Within PBEsol, RbAg2PS4 [I-42m] is found to have an E_form of -0.49 eV/atom.

Within SevenNet-0 (machine-learned potential), monoclinic Li3POSe3 [Cm] is found to have an E_form of -1.12 eV/atom.

orthorhombic PtRhV2 [Cmmm] was studied in PBEsol, where its E_form equals -0.48 eV/atom.

Within OFR2, tetragonal Al4Nb2Sc [I4/mmm] (remark: doubtful: it includes the strain energy of another functional's geometry) is found to have an E_form of -0.41 eV/atom.

tetragonal InCu3Au4 [I4/mmm] was studied in PBEsol, where its E_form equals -0.08 eV/atom.

Within SevenNet-l3i5 (machine-learned potential), SrAgTeF [P4/nmm] is found to have an E_form of -1.98 eV/atom.

Within PBEsol, monoclinic SnInAu6Sc8 [C2/m] is found to have an E_form of -0.76 eV/atom.

Within r2SCAN, hexagonal Cu3Mo [P6_3/mmc] is found to have an E_form of 0.37 eV/atom.

Within LAK, rhombohedral Hg2Pb3Se5 [R-3m] (remark: doubtful: it includes the strain energy of another functional's geometry) is found to have an E_form of -0.34 eV/atom.

Within SOGGA11, orthorhombic K4F3Br [Pmmm] is found to have an E_form of -2.24 eV/atom.

Within SevenNet-l3i5 (machine-learned potential), rhombohedral Ga2NiCo4Ru [R-3m] is found to have an E_form of -0.06 eV/atom.

cubic Al2CoV3B [Fd-3m] was studied in PBE, where its E_form equals -0.41 eV/atom.

Within HSE06, rhombohedral In5N2As2Sb [R3m] (remark: doubtful: it includes the strain energy of another functional's geometry) is found to have an E_form of 0.12 eV/atom.

tetragonal Al3AgNiCo [I4/mmm] was studied in LDA (remark: doubtful: it includes the strain energy of another functional's geometry), where its E_form equals -0.49 eV/atom.

Within PBEsol, tetragonal Fe2Zr2GeSb [I-42d] is found to have an E_form of -0.39 eV/atom.

hexagonal Mg3S2Te [P6_3mc] was studied in HSE06, where its E_form equals -1.32 eV/atom.